CaHf(AsO4)2 (I-4m2) | r²SCAN | u_rms of Ca along c at 298 K 0.064 Å | rms displacement of Ca perpendicular to c at 298 K 0.071 Å | u_rms of Hf along c at 298 K 0.053 Å | rms displacement of Hf perpendicular to c at 298 K 0.066 Å | u_rms of As along c at 298 K 0.051 Å | rms displacement of As perpendicular to c at 298 K 0.065 Å
BaAsSe3 (P21/c) | r²SCAN+rVV10 | root-mean-square displacement of barium atoms along a at 298 K 0.152 Å | root-mean-square displacement of barium atoms along b at 298 K 0.136 Å | u_rms of Ba along c at 298 K 0.132 Å | root-mean-square displacement of arsenic atoms along a at 298 K 0.123 Å | root-mean-square displacement of arsenic atoms along b at 298 K 0.121 Å | u_rms of As along c at 298 K 0.117 Å
CuSiAsS (R3m) | r²SCAN | u_rms of Cu along c at 298 K 0.108 Å | rms displacement of Cu perpendicular to c at 298 K 0.114 Å | u_rms of Si along c at 298 K 0.084 Å | rms displacement of Si perpendicular to c at 298 K 0.081 Å | u_rms of As along c at 298 K 0.080 Å | rms displacement of As perpendicular to c at 298 K 0.079 Å
Tb4N2Se3 (C2/m) | r²SCAN | root-mean-square displacement of selenium atoms along a at 298 K 0.085 Å | root-mean-square displacement of selenium atoms along b at 298 K 0.077 Å | u_rms of Se along c at 298 K 0.088 Å
Zr2SeS3 (C2/m) | r²SCAN+rVV10 | root-mean-square displacement of zirconium atoms along a at 298 K 0.122 Å | root-mean-square displacement of zirconium atoms along b at 298 K 0.082 Å | u_rms of Zr along c at 298 K 0.088 Å | root-mean-square displacement of selenium atoms along a at 298 K 0.101 Å | root-mean-square displacement of selenium atoms along b at 298 K 0.090 Å | u_rms of Se along c at 298 K 0.097 Å
Sc2GeBr2 (R-3m) | r²SCAN+rVV10 | u_rms of Sc along c at 298 K 0.093 Å | rms displacement of Sc perpendicular to c at 298 K 0.085 Å | u_rms of Ge along c at 298 K 0.085 Å | rms displacement of Ge perpendicular to c at 298 K 0.079 Å | u_rms of Br along c at 298 K 0.097 Å | rms displacement of Br perpendicular to c at 298 K 0.103 Å
Ag3Mn3TiS8 (R-3m) | r²SCAN | u_rms of S along c at 298 K 0.130 Å | rms displacement of S perpendicular to c at 298 K 0.116 Å
Au3AsS3 (R3c) | r²SCAN | u_rms of Au along c at 298 K 0.141 Å | rms displacement of Au perpendicular to c at 298 K 0.154 Å | u_rms of As along c at 298 K 0.113 Å | rms displacement of As perpendicular to c at 298 K 0.134 Å | u_rms of S along c at 298 K 0.139 Å | rms displacement of S perpendicular to c at 298 K 0.135 Å
MgNi4O8 (R-3m) | r²SCAN+U | u_rms of Mg along c at 298 K 0.095 Å | rms displacement of Mg perpendicular to c at 298 K 0.059 Å | u_rms of Ni along c at 298 K 0.062 Å | rms displacement of Ni perpendicular to c at 298 K 0.055 Å | u_rms of O along c at 298 K 0.072 Å | rms displacement of O perpendicular to c at 298 K 0.065 Å
CaCN2 (R-3m) | r²SCAN | u_rms of Ca along c at 298 K 0.101 Å | rms displacement of Ca perpendicular to c at 298 K 0.096 Å | u_rms of C along c at 298 K 0.088 Å | rms displacement of C perpendicular to c at 298 K 0.098 Å | u_rms of N along c at 298 K 0.089 Å | rms displacement of N perpendicular to c at 298 K 0.119 Å
α-Cr2O3 | r²SCAN+U | u_rms of Cr along c at 298 K 0.052 Å | rms displacement of Cr perpendicular to c at 298 K 0.052 Å | u_rms of O along c at 298 K 0.064 Å | rms displacement of O perpendicular to c at 298 K 0.061 Å
Y2HfS5 (Pnma) | r²SCAN | root-mean-square displacement of sulfur atoms along a at 298 K 0.083 Å | root-mean-square displacement of sulfur atoms along b at 298 K 0.080 Å | u_rms of S along c at 298 K 0.078 Å
Ta2Pd3S8 (Pbam) | r²SCAN | root-mean-square displacement of sulfur atoms along a at 298 K 0.093 Å | root-mean-square displacement of sulfur atoms along b at 298 K 0.091 Å | u_rms of S along c at 298 K 0.088 Å
GaCrO3 (C2/c) | r²SCAN+U | root-mean-square displacement of oxygen atoms along a at 298 K 0.075 Å | root-mean-square displacement of oxygen atoms along b at 298 K 0.071 Å | u_rms of O along c at 298 K 0.067 Å
Zn2(TeO3)F2 (Pnma) | r²SCAN | root-mean-square displacement of oxygen atoms along a at 298 K 0.105 Å | root-mean-square displacement of oxygen atoms along b at 298 K 0.080 Å | u_rms of O along c at 298 K 0.100 Å | root-mean-square displacement of fluorine atoms along a at 298 K 0.089 Å | root-mean-square displacement of fluorine atoms along b at 298 K 0.123 Å | u_rms of F along c at 298 K 0.098 Å
Ta2Co2AlSb (I-42d) | r²SCAN | u_rms of Ta along c at 298 K 0.055 Å | rms displacement of Ta perpendicular to c at 298 K 0.055 Å | u_rms of Co along c at 298 K 0.057 Å | rms displacement of Co perpendicular to c at 298 K 0.056 Å | u_rms of Al along c at 298 K 0.064 Å | rms displacement of Al perpendicular to c at 298 K 0.067 Å
ZnMnCr2O6 (R3) | r²SCAN+U | u_rms of O along c at 298 K 0.068 Å | rms displacement of O perpendicular to c at 298 K 0.064 Å
orthorhombic LaFeO3 (Pnma) | r²SCAN+U | root-mean-square displacement of oxygen atoms along a at 298 K 0.086 Å | root-mean-square displacement of oxygen atoms along b at 298 K 0.083 Å | u_rms of O along c at 298 K 0.081 Å
Ga2SnO4 (Ama2) | r²SCAN | root-mean-square displacement of gallium atoms along a at 298 K 0.093 Å | root-mean-square displacement of gallium atoms along b at 298 K 0.097 Å | u_rms of Ga along c at 298 K 0.079 Å | root-mean-square displacement of tin atoms along a at 298 K 0.110 Å | root-mean-square displacement of tin atoms along b at 298 K 0.095 Å | u_rms of Sn along c at 298 K 0.105 Å
LaIn(AsO4)2 (I-4) | r²SCAN | u_rms of La along c at 298 K 0.074 Å | rms displacement of La perpendicular to c at 298 K 0.073 Å | u_rms of In along c at 298 K 0.097 Å | rms displacement of In perpendicular to c at 298 K 0.082 Å | u_rms of As along c at 298 K 0.088 Å | rms displacement of As perpendicular to c at 298 K 0.065 Å
Fe2BP3O12 (P63/m) | r²SCAN+U | u_rms of O along c at 298 K 0.105 Å | rms displacement of O perpendicular to c at 298 K 0.090 Å
Ti3W(PO4)6 (R3) | r²SCAN | u_rms of O along c at 298 K 0.118 Å | rms displacement of O perpendicular to c at 298 K 0.113 Å
CaIrTeO6 (P-31c) | r²SCAN | u_rms of Ca along c at 298 K 0.076 Å | rms displacement of Ca perpendicular to c at 298 K 0.085 Å | u_rms of Ir along c at 298 K 0.072 Å | rms displacement of Ir perpendicular to c at 298 K 0.055 Å | u_rms of Te along c at 298 K 0.073 Å | rms displacement of Te perpendicular to c at 298 K 0.057 Å
FeAl2TeO8 (Cmmm) | r²SCAN+U | root-mean-square displacement of tellurium atoms along a at 298 K 0.042 Å | root-mean-square displacement of tellurium atoms along b at 298 K 0.048 Å | u_rms of Te along c at 298 K 0.040 Å | root-mean-square displacement of oxygen atoms along a at 298 K 0.065 Å | root-mean-square displacement of oxygen atoms along b at 298 K 0.067 Å | u_rms of O along c at 298 K 0.056 Å